Calculated properties

RPBE//rev-vdW-DF2 predicts that SiH2I/Mo3Si(110) (Si termination, N(CH3)2 precoverage 3.7 nm⁻²) (slab cell with a surface area of 1.35 nm²) (remark: the same calculation in rev-vdW-DF2 missed its lab check on clean surfaces; the search may have missed a lower arrangement of the layer) has an E_form (ref. SiH4(g), HI(g), H2(g)) of -0.78 eV.
DFT-r2SCAN predicts that interstitial H near the interface of amorphous Y2O3 on amorphous SiO2 (5.6 Å into the amorphous Y2O3 from interface 2, bonded to 1 O + 1 Y at charge +1, bonded to 4 Y at charge -2, Fermi level at the VBM of amorphous Y2O3, against H2 molecules) (remark: one site in one model; the H stays a proton, with its electrons on the stack's own atoms; not checked against measurements) has a formation energy (q = 0) of 1.10 eV.
DFT-HSE06 predicts that interstitial hydrogen near the interface between amorphous La2O3 and the underlying amorphous SiO2 (5.5 Å into the amorphous La2O3 layer from interface #1, charge-+2 geometry bonded to 1 La + 1 O, charge--1 geometry bonded to 4 La, E_F at a-La2O3 VBM, against the H2 molecule) (remark: one site in one model; includes a wider rearrangement of the stack; not converged with the cell's size; its depth differs with its charge; not checked against measurements) has a formation energy (q = +1) of -3.36 eV.
optB88-vdW//rev-vdW-DF2 gives SiHI2 adsorbed on Ru/Si-terminated CsCl-type RuSi(110) precovered with 16.5 Ru per nm² (0.97 nm² cell) (remark: the same calculation in rev-vdW-DF2 missed its lab check on clean surfaces; the program warned about an electronic state; an adsorbed state may be short-lived) an E_form (ref. HI(g), SiH4(g), H2(g)) of -3.18 eV and a change in adsorbate binding energy from the clean surface (positive = weakened, negative = strengthened) of 0.27 eV.